- SmLuS3 in #63: r²SCAN shifted to the HSE06 gap (remark: 4f levels left out) calculated absorption threshold measured from the band-gap energy 1.08 eV, direct absorption edge (α = 10 μm⁻¹) 3.21 eV, direct absorption coefficient at 589 nm 0.046 per μm, theoretical maximum power conversion efficiency of a 0.5 μm thick solar cell from direct absorption 6.9 %